According to rev-vdW-DF2, ordered W0.5Mo0.5Se0.25Te1.75 (P3m1) has a hole mass (harmonic mean over directions) of 1.588 m_e.

At the r²SCAN level, Co2AgCuAl6 (P3m1) shows a lattice constant a of 4.075 Å, a lattice constant c of 10.16 Å, a density of 5.125 g/cm³, a mean distance to the nearest neighbour of 2.398 Å, a shortest distance from Co to its first shell of neighbours of 2.335 Å and a longest distance from Co to its first shell of neighbours of 2.789 Å.